r²SCAN gives Mg2ZnSSe2 (space group Imm2) a mean atomic volume of 23.9 Å³/atom.